First-principles data

crystal & space group & theory & modulus of elasticity in shear [GPa] & modulus of elasticity [GPa] \\
\hline
OsAl & Pm-3m & DFT-r2SCAN & 133 & 340 \\
Sr6LaMn(BO3)6 & P-1 & r2SCAN+U & 40 & 103 \\
Fe5Al4 & I4/mmm & DFT-r2SCAN & 62 & 161 \\
Ag2S & Cmcm & DFT-r2SCAN & 9 & 26 \\
AlGd3S6 & Cmc21 & DFT-r2SCAN & 31 & 81 \\
Ce3GeO8 & I-42m & DFT-r2SCAN & 52 & 141 \\
Ga3Ho2Si & Pmm2 & DFT-r2SCAN & 68 & 163 \\
MgCu2GeTe4 & I-4 & r2SCAN+rVV10 & 21 & 56 \\
NdCr3(BO3)4 & R32 & r2SCAN+U & 72 & 192 \\
CrB-type ZrSi & - & DFT-r2SCAN & 99 & 243 \\
BaS3 & P-421m & DFT-r2SCAN & 23 & 58 \\
Sr2Sb & I4/mmm & r2SCAN+rVV10 & 23 & 55 \\
MgZn2S3 & Cmc21 & r2SCAN+rVV10 & 28 & 75 \\
InFeLi2O4 & I-4m2 & r2SCAN+U & 69 & 174 \\
Sc4Bi3Se & Cmmm & DFT-PBEsol & 38 & 96 \\
Sc3Te2Se2 & C2/m & DFT-r2SCAN & 34 & 86 \\